Computed values

monoclinic MgBr₂·2H₂O in C2/m
functional: GGA-PBE
total magnetic moment per atom: 0.00 Bohr magnetons per atom

rhombohedral RbPdF₃ (rubidium palladium fluoride) in R3̄m
functional: HSE
total magnetic moment per atom: 0.40 Bohr magnetons per atom